With RPBE on rescaled r2SCAN geometries, we obtain for a free-standing (010) slab, 0.62 nm thick, of TiSi2 (Fddd) (with a the shortest axis and c the longest, 9 atomic layers, both faces Si-terminated and cut 0.72 Å above the next Ti layer, with 4.9 O atoms/nm² adsorbed in an ordered layer on the top face, 300 K, current along [100]) (remark: not checked against measurements; very sensitive to the Fermi level) a ballistic conductance per unit width G/W of 1.62 G₀/nm, a ballistic conductance per unit cross-sectional area of 0.201 ×10¹⁵ S/m², a per-area ballistic conductance ratio (G/A)/(G/A)_bulk of 0.304, a conductivity relative to bulk at the same constant relaxation time of 0.118 and a ballistic conductance ratio G/G_clean (same crystallographic direction) of 0.406.
Calculations on a free-standing 1.13 nm thick (112) film of NbAs (I41md) (10 atomic layers, unlike faces with the top one Nb-terminated, with 3.2 Cl atoms/nm² adsorbed in an ordered layer on the top face, 300 K, current along [11-1]) with PBEsol on rescaled r2SCAN geometries (remark: not checked against measurements; functionals differ widely on its moments) yield a G_ball/W (ΔE_F = -0.2 eV) of 1.83 G₀/nm, a G_ball/W (ΔE_F = -0.1 eV) of 2.77 G₀/nm, a G_ball/W (ΔE_F = +0.1 eV) of 2.79 G₀/nm and a G_ball/W (ΔE_F = +0.2 eV) of 2.99 G₀/nm.
Calculations on a free-standing 0.75 nm thick (101) film of CuAl2 (I4/mcm) (12 atomic layers, both faces Al-terminated and cut 0.34 Å above the next Cu layer, with 4.3 N atoms/nm² adsorbed in an ordered layer on the top face, 300 K, current along [010]) with PBEsol on rescaled r2SCAN geometries (remark: not checked against measurements; partly reconstructed from the ideal cut) yield a ballistic conductance per unit width G/W of 4.28 G₀/nm, a ballistic conductance per unit cross-sectional area of 0.441 ×10¹⁵ S/m², a per-area ballistic conductance ratio (G/A)/(G/A)_bulk of 0.462, a conductivity relative to bulk at the same constant relaxation time of 0.290 and a ballistic conductance ratio G/G_clean (same crystallographic direction) of 0.641.
With PBEsol on rescaled r2SCAN geometries, we obtain for a free-standing 0.59 nm thick (001) film of TaAs (I41md) (4 atomic layers, unlike faces with the top one Ta-terminated, with 8.4 F atoms/nm² adsorbed in an ordered layer on the top face, 300 K, current along the less conductive in-plane <100> axis) (remark: not checked against measurements) a ballistic conductance per unit width G/W of 3.68 G₀/nm, a ballistic conductance per unit cross-sectional area of 0.489 ×10¹⁵ S/m², a per-area ballistic conductance ratio (G/A)/(G/A)_bulk of 12.1, a conductivity relative to bulk at the same constant relaxation time of 7.39 and a ballistic conductance ratio G/G_clean (same crystallographic direction) of 1.06.
With RPBE on rescaled r2SCAN geometries, we obtain for a free-standing (111) slab, 1.19 nm thick, of Ag (Fm-3m) (5 atomic layers, with 6.9 F atoms/nm² adsorbed in an ordered layer on the top face, 300 K, current along [1-21]) (remark: not checked against measurements) a G_ball/W (ΔE_F = -0.2 eV) of 10.8 G₀/nm, a G_ball/W (ΔE_F = -0.1 eV) of 10.9 G₀/nm, a G_ball/W (ΔE_F = +0.1 eV) of 11.3 G₀/nm and a G_ball/W (ΔE_F = +0.2 eV) of 10.6 G₀/nm.
With RPBE on rescaled r2SCAN geometries, we obtain for a free-standing (11-20) slab, 0.65 nm thick, of MoP (P-6m2) (4 atomic layers, with 5.6 N atoms/nm² adsorbed in an ordered layer on the top face, 300 K, current along [0001]) (remark: not checked against measurements; functionals differ widely on its moments) a ballistic conductance per unit width G/W of 5.34 G₀/nm, a ballistic conductance per unit cross-sectional area of 0.636 ×10¹⁵ S/m², a per-area ballistic conductance ratio (G/A)/(G/A)_bulk of 0.863, a conductivity relative to bulk at the same constant relaxation time of 0.310, a percentage of ballistic conductance carried by majority-spin electrons of 44 % and a ballistic conductance ratio G/G_clean (same crystallographic direction) of 0.987.
Calculations on a free-standing (111) slab, 3.04 nm thick, of ZrN (Fm-3m) (23 atomic layers, both faces Zr-terminated, 300 K, current along [1-21]) with RPBE on rescaled r2SCAN geometries (remark: not checked against measurements; functionals differ widely on its moments; another spin state competes) yield a G_ball/W (ΔE_F = -0.2 eV) of 21.2 G₀/nm, a G_ball/W (ΔE_F = -0.1 eV) of 21.4 G₀/nm, a G_ball/W (ΔE_F = +0.1 eV) of 24.3 G₀/nm and a G_ball/W (ΔE_F = +0.2 eV) of 26.6 G₀/nm.
With RPBE on rescaled r2SCAN geometries, we obtain for a free-standing (010) slab, 0.52 nm thick, of PdSi (Pnma) (3 atomic layers, 300 K, current along [001]) (remark: not checked against measurements) a G_ball/W (ΔE_F = -0.2 eV) of 2.64 G₀/nm, a G_ball/W (ΔE_F = -0.1 eV) of 2.87 G₀/nm, a G_ball/W (ΔE_F = +0.1 eV) of 3.80 G₀/nm and a G_ball/W (ΔE_F = +0.2 eV) of 3.36 G₀/nm.
Calculations on a free-standing (100) slab, 0.92 nm thick, of Mo3Si (Pm-3n) (7 atomic layers, both faces Mo/Si-terminated, 300 K, current along the less conductive in-plane <100> axis) with RPBE on rescaled r2SCAN geometries (remark: not checked against measurements) yield a G_ball/W (ΔE_F = -0.2 eV) of 7.14 G₀/nm, a G_ball/W (ΔE_F = -0.1 eV) of 8.06 G₀/nm, a G_ball/W (ΔE_F = +0.1 eV) of 8.54 G₀/nm and a G_ball/W (ΔE_F = +0.2 eV) of 8.16 G₀/nm.
With r2SCAN, we obtain for a free-standing (100) slab, 1.86 nm thick, of AlSc (Pm-3m) (11 atomic layers, both faces Al-terminated, 300 K, current along [010]) (remark: not checked against measurements) a ballistic conductance per unit width G/W of 9.31 G₀/nm, a ballistic conductance per unit cross-sectional area of 0.389 ×10¹⁵ S/m², a per-area ballistic conductance ratio (G/A)/(G/A)_bulk of 1.03 and a conductivity relative to bulk at the same constant relaxation time of 1.02.
With r2SCAN on rescaled PBEsol geometries, we obtain for a free-standing 4 nm thick (111) film of Co (Fm-3m) (20 atomic layers, 300 K, current along [1-21]) (remark: not checked against measurements; a lower magnetic state may have been missed) a G_ball/W (ΔE_F = -0.2 eV) of 56.4 G₀/nm, a G_ball/W (ΔE_F = -0.1 eV) of 56.5 G₀/nm, a G_ball/W (ΔE_F = +0.1 eV) of 57.1 G₀/nm and a G_ball/W (ΔE_F = +0.2 eV) of 58.4 G₀/nm.
With PBEsol + non-self-consistent spin-orbit coupling on rescaled r2SCAN geometries, we obtain for a free-standing 2.45 nm thick (0001) film of Ta2N (P-3m1) (15 atomic layers, both faces Ta-terminated and cut 1.26 Å above the next N layer, 300 K, current along [11-20]) (remark: not checked against measurements) a ballistic conductance per unit width G/W of 16.6 G₀/nm, a ballistic conductance per unit cross-sectional area of 0.526 ×10¹⁵ S/m², a per-area ballistic conductance ratio (G/A)/(G/A)_bulk of 0.803 and a conductivity relative to bulk at the same constant relaxation time of 0.638.
With PBEsol + non-self-consistent spin-orbit coupling on rescaled r2SCAN geometries, we obtain for a free-standing (111) slab, 1.19 nm thick, of Au (Fm-3m) (5 atomic layers, with 6.8 N atoms/nm² adsorbed in an ordered layer on the top face, 300 K, current along [10-1]) (remark: not checked against measurements) a G_ball/W (ΔE_F = -0.2 eV) of 8.57 G₀/nm, a G_ball/W (ΔE_F = -0.1 eV) of 8.60 G₀/nm, a G_ball/W (ΔE_F = +0.1 eV) of 8.15 G₀/nm and a G_ball/W (ΔE_F = +0.2 eV) of 8.05 G₀/nm.
With r2SCAN on rescaled PBEsol geometries, we obtain for a free-standing (111) slab, 0.68 nm thick, of Pt (Fm-3m) (3 atomic layers, with 7.5 N atoms/nm² adsorbed in an ordered layer on the top face, 300 K, current along [1-21]) (remark: not checked against measurements) a ballistic conductance per unit width G/W of 8.98 G₀/nm, a ballistic conductance per unit cross-sectional area of 1.02 ×10¹⁵ S/m², a per-area ballistic conductance ratio (G/A)/(G/A)_bulk of 0.495, a conductivity relative to bulk at the same constant relaxation time of 0.338 and a ballistic conductance ratio G/G_clean (same crystallographic direction) of 0.596.
With r2SCAN, we obtain for a free-standing 0.4 nm thick (001) film of Pt2Si (I4/mmm) (3 atomic layers, both faces Si-terminated, 300 K, current along [010]) (remark: not checked against measurements) a ballistic conductance per unit width G/W of 1.59 G₀/nm, a ballistic conductance per unit cross-sectional area of 0.310 ×10¹⁵ S/m², a per-area ballistic conductance ratio (G/A)/(G/A)_bulk of 0.624 and a conductivity relative to bulk at the same constant relaxation time of 0.480.
With RPBE on rescaled r2SCAN geometries, we obtain for a free-standing 0.78 nm thick (110) film of TaN (Fm-3m) (5 atomic layers, 300 K, current along [1-10]) (remark: not checked against measurements) a ballistic conductance per unit width G/W of 7.07 G₀/nm, a ballistic conductance per unit cross-sectional area of 0.698 ×10¹⁵ S/m², a per-area ballistic conductance ratio (G/A)/(G/A)_bulk of 0.432, a conductivity relative to bulk at the same constant relaxation time of 0.202 and a percentage of ballistic conductance carried by majority-spin electrons of 55 %.
Calculations on a free-standing (10-10) slab, 1.11 nm thick, of Al3Ni2 (P-3m1) (10 atomic layers, both faces Al-terminated, 300 K, current along [0001]) with r2SCAN (remark: not checked against measurements) yield a ballistic conductance per unit width G/W of 4.70 G₀/nm, a ballistic conductance per unit cross-sectional area of 0.329 ×10¹⁵ S/m², a per-area ballistic conductance ratio (G/A)/(G/A)_bulk of 0.769 and a conductivity relative to bulk at the same constant relaxation time of 0.633.
Calculations on a free-standing 1.19 nm thick (110) film of ZrSi2 (Cmcm) (20 atomic layers, both faces Si-terminated and cut 0.37 Å above the next Si layer, 300 K, current along [001]) with r2SCAN (remark: not checked against measurements) yield a ballistic conductance per unit width G/W of 3.94 G₀/nm, a ballistic conductance per unit cross-sectional area of 0.256 ×10¹⁵ S/m², a per-area ballistic conductance ratio (G/A)/(G/A)_bulk of 0.683 and a conductivity relative to bulk at the same constant relaxation time of 0.378.
Calculations on a free-standing (100) slab, 2.23 nm thick, of TaC (Fm-3m) (10 atomic layers, 300 K, current along [001]) with r2SCAN (remark: not checked against measurements) yield a G_ball/W (ΔE_F = -0.2 eV) of 24.0 G₀/nm, a G_ball/W (ΔE_F = -0.1 eV) of 24.9 G₀/nm, a G_ball/W (ΔE_F = +0.1 eV) of 26.8 G₀/nm and a G_ball/W (ΔE_F = +0.2 eV) of 30.7 G₀/nm.
Calculations on a free-standing (001) slab, 0.71 nm thick, of Al3Ru2 (I4/mmm) (5 atomic layers, both faces Al-terminated and cut 1.26 Å above the next Ru layer, 300 K, current along [110]) with r2SCAN (remark: not checked against measurements) yield a ballistic conductance per unit width G/W of 4.31 G₀/nm, a ballistic conductance per unit cross-sectional area of 0.468 ×10¹⁵ S/m², a per-area ballistic conductance ratio (G/A)/(G/A)_bulk of 0.911 and a conductivity relative to bulk at the same constant relaxation time of 1.19.
With PBEsol on rescaled r2SCAN geometries, we obtain for a free-standing (10-10) slab, 0.37 nm thick, of TaSi2 (P6222) (5 atomic layers, both faces Si-terminated and cut 0.66 Å above the next Si layer, 300 K, current along [0001]) (remark: not checked against measurements) a ballistic conductance per unit width G/W of 2.13 G₀/nm, a ballistic conductance per unit cross-sectional area of 0.450 ×10¹⁵ S/m², a per-area ballistic conductance ratio (G/A)/(G/A)_bulk of 1.31 and a conductivity relative to bulk at the same constant relaxation time of 1.30.
With PBEsol + non-self-consistent spin-orbit coupling on rescaled r2SCAN geometries, we obtain for a free-standing (10-10) slab, 0.79 nm thick, of NbSi2 (P6222) (11 atomic layers, both faces Si-terminated and cut 0.66 Å above the next Si layer, 300 K, current along [1-210]) (remark: not checked against measurements) a G_ball/W (ΔE_F = -0.2 eV) of 3.90 G₀/nm, a G_ball/W (ΔE_F = -0.1 eV) of 2.67 G₀/nm, a G_ball/W (ΔE_F = +0.1 eV) of 2.26 G₀/nm and a G_ball/W (ΔE_F = +0.2 eV) of 2.37 G₀/nm.
Calculations on a free-standing 3.16 nm thick (010) film of HfSi2 (Cmcm) (21 atomic layers, both faces Si-terminated and cut 2.10 Å above the next Hf layer, 300 K, current along [001]) with RPBE on rescaled r2SCAN geometries (remark: not checked against measurements) yield a ballistic conductance per unit width G/W of 17.0 G₀/nm, a ballistic conductance per unit cross-sectional area of 0.412 ×10¹⁵ S/m², a per-area ballistic conductance ratio (G/A)/(G/A)_bulk of 0.961 and a conductivity relative to bulk at the same constant relaxation time of 0.902.
Calculations on a free-standing (100) slab, 1.22 nm thick, of AlPt (P213) (10 atomic layers, both faces Al/Pt-terminated and cut 0.92 Å above the next Al/Pt layer, with 4.2 F atoms/nm² adsorbed in an ordered layer on the top face, 300 K, current along the less conductive in-plane <100> axis) with RPBE on rescaled r2SCAN geometries (remark: not checked against measurements) yield a G_ball/W (ΔE_F = -0.2 eV) of 5.68 G₀/nm, a G_ball/W (ΔE_F = -0.1 eV) of 4.21 G₀/nm, a G_ball/W (ΔE_F = +0.1 eV) of 4.74 G₀/nm and a G_ball/W (ΔE_F = +0.2 eV) of 5.00 G₀/nm.